Computed values

formula  space group  case  theory  result
Sn4AuP2  C2/m  -  r2SCAN meta-GGA  a-axis lattice constant 14.65 Å; b lattice parameter 3.821 Å; cell parameter along the c axis 6.768 Å; ρ_calc 6.979 g cm⁻³; average distance from each atom to its closest neighbor 2.627 Å; interaxial angle β in the conventional cell 112.8 deg
SnSSe  Ima2  ordered Ima2 structure with 71% unlike-atom pairs  r2SCAN+D3(BJ)  a-axis lattice constant 6.542 Å; b lattice parameter 9.093 Å; cell parameter along the c axis 6.303 Å; ρ_calc 4.070 g cm⁻³; average distance from each atom to its closest neighbor 2.465 Å